Computed values

At the DFT-r2SCAN level, MnAuSn (space group F-43m) shows a 3d orbital population per Mn atom (occupied states) of 5.4, a centre of gravity of the occupied Mn 3d states with respect to the Fermi energy of -3.36 eV, a 5d orbital population per Au atom (occupied states) of 9.6, a centre of gravity of the occupied Au 5d states with respect to the Fermi energy of -5.56 eV, a 5s orbital population per Sn atom (occupied states) of 1.6 and a centre of gravity of the occupied Sn 5s states with respect to the Fermi energy of -7.53 eV.

According to DFT-r2SCAN, PtVS2 (space group R-3m) has an electronic density of states at the Fermi level N(E_F) of 0.33 per eV per atom.

At the DFT-r2SCAN level, Mg3Ga4Al2 (space group C2/m) shows an ε″ (interband, 3 eV) of 21 and an ε″ (interband, 5 eV) of 3.5.

According to DFT-r2SCAN, 151Eu Mössbauer spectroscopy of Fr2NaEuF6 (space group Fm-3m) has an isomer shift at Eu nuclei (EuF3 standard) of 2.4 mm/s.

At the DFT-r2SCAN level, MgPt2Si (space group Cmcm) shows an ε″ (interband, 3 eV) of 13 and an ε″ (interband, 5 eV) of 7.6.

At the r²SCAN with spin–orbit coupling level, Na2Sc2TiS6 (space group C2/m) shows a valence-band spin splitting Δ_v of 0.00 meV, a linear spin-splitting coefficient for holes of 0.00 eV Å, a magnitude of the conduction-band spin splitting of 0.00 meV and a spin-splitting coefficient α_CB of 0.00 eV Å.

According to DFT-HSE06, C13H18BrNO2 (space group P-1) has a calculated electronic band gap of 3.82 eV.

According to DFT-r2SCAN, Y6Cu5Al (space group Cmmm) has a calculated electronic band gap of 0.00 eV.

At the r²SCAN+rVV10 level, Si2Te2I (space group P-1) shows an electron effective mass along an axis tilted 15 degrees from [1−1−1] of 0.51 m_e, an electron effective mass along an axis tilted 14 degrees from [110] of 0.80 m_e and an effective electron mass at 13° to the c direction of 2.6 m_e.

According to DFT-r2SCAN, Zr3PdZn8 (space group R3m) has a heat of formation of -0.37 eV atom⁻¹.

At the DFT-r2SCAN level, Ti5Co4Rh (space group P4/mmm) shows a principal EFG component V_zz at the Rh site of -2.87 ×10²¹ V/m² and a Rh quadrupolar asymmetry parameter η_Q of 0.00.

According to DFT-r2SCAN, CuAu4Ga2 (space group R-3m) has a reflectance dip wavelength of 480 nm and a reflectivity at the dip wavelength of 48 %.

At the DFT-HSE06 level, RbNaZrCl6 (space group P-31c) shows a calculated electronic band gap of 5.19 eV.

According to DFT-r2SCAN, Y4GaN3 (space group P63/mmc) has a principal EFG component V_zz at the Ga site of -20.9 ×10²¹ V/m², a Ga quadrupolar asymmetry parameter η_Q of 0.00, a magnitude of C_Q(Ga) of 86.2 MHz and a highest nuclear quadrupole resonance frequency of gallium of 43.1 MHz.

According to DFT-r2SCAN, LaAg2As2 (space group I4/mmm) has an ε″ (interband, 0.5 eV) of 32, an ε″ (interband, 0.75 eV) of 18, an ε″ (interband, 1 eV) of 16, an ε″ (interband, 1.25 eV) of 11, an ε″ (interband, 1.5 eV) of 10 and an ε″ (interband, 2 eV) of 13.

According to r²SCAN+U, CuNiGaF6 (space group P-31c) has an energy separation to the next valence band of the same spin of 0.00 eV.